Calculated properties

Crystal; Symmetry; Functional; Result
Sr₂SnO(PO₄)₂; C2/c; DFT-r2SCAN; "Sr a-axis RMS displacement at 298 K 0.088 Å; rms vibrational amplitude of Sr in the b direction at 298 K 0.084 Å; root mean square atomic displacement (Sr, ∥ c, 298 K) 0.105 Å; Sn a-axis RMS displacement at 298 K 0.068 Å; rms vibrational amplitude of Sn in the b direction at 298 K 0.064 Å; root mean square atomic displacement (Sn, ∥ c, 298 K) 0.068 Å"
Ba6Lu2W3O18; R-3m; DFT-r2SCAN; "root mean square atomic displacement (O, ∥ c, 298 K) 0.093 Å; O RMS displacement ⊥ c at 298 K 0.095 Å"
HfO₂; Pmn2₁; DFT-r2SCAN; "Hf a-axis RMS displacement at 298 K 0.054 Å; rms vibrational amplitude of Hf in the b direction at 298 K 0.054 Å; root mean square atomic displacement (Hf, ∥ c, 298 K) 0.055 Å; O a-axis RMS displacement at 298 K 0.071 Å; rms vibrational amplitude of O in the b direction at 298 K 0.067 Å; root mean square atomic displacement (O, ∥ c, 298 K) 0.075 Å"
Ba₅Bi₃; P6₃/mcm; r2SCAN+rVV10; "root mean square atomic displacement (Ba, ∥ c, 298 K) 0.179 Å; Ba RMS displacement ⊥ c at 298 K 0.130 Å; root mean square atomic displacement (Bi, ∥ c, 298 K) 0.148 Å; Bi RMS displacement ⊥ c at 298 K 0.107 Å"